{"formula": "germanium diselenide", "sg": "P4_2/nmc", "xc": "r2SCAN+rVV10", "net magnetic moment [μB per atom]": 0.00}
{"formula": "LiBaCaNbO5", "sg": "P4/nmm", "xc": "HSE", "volume [Å³ per atom]": 13.4}
{"formula": "Cd3Al7B12", "sg": "P3m1", "xc": "r²SCAN", "elongation of the equilibrium shape": 1, "flatness of the equilibrium shape": 5.38, "share of the equilibrium shape on its main form of face [%]": 72, "mean surface energy of the equilibrium shape [J/m²]": 0.62}
{"formula": "CaY3CuAu3Si4", "sg": "P6_3/mmc", "xc": "r²SCAN", "bulk modulus [GPa]": 97}
{"formula": "CoPdPt", "sg": "R3m", "xc": "r²SCAN", "density [g/cm³]": 14.21, "cohesive energy [eV/atom]": 4.88, "states at Fermi level [per eV per atom]": 0.856}
{"formula": "Cs7LiGe8", "sg": "Pa-3", "xc": "r²SCAN", "density [g/cm³]": 4.03, "cohesive energy [eV/atom]": 2.68}
{"formula": "CuSbS", "sg": "Pnma", "xc": "r²SCAN", "volume [Å³ per atom]": 22.5}
{"formula": "Ti2SiC MAX phase", "case": "(10-10) face", "xc": "r²SCAN", "work function [eV]": 4.11}